DFT results

| Formula | Case | Theory | Remark | Surface energy (mean of both faces) [J/m2] | Energy relative to the bulk monoclinic (P21/c) phase [meV per cation] | Energy of the crystal that it was cut from relative to the bulk monoclinic (P21/c) phase [meV per cation] | Magnitude of the difference between its faces' vacuum levels [eV] |
|---|---|---|---|---|---|---|---|
| Pbcn HfO2 (100) slab in vacuum (5 cation layers) | indexing cell: 4.9 × 5.7 × 5.2 Å, adsorbates: none | HSE06 on r²SCAN+rVV10 geometries | not checked against measurements | 1.94 | 785.2 | 65.5 | 0.00 |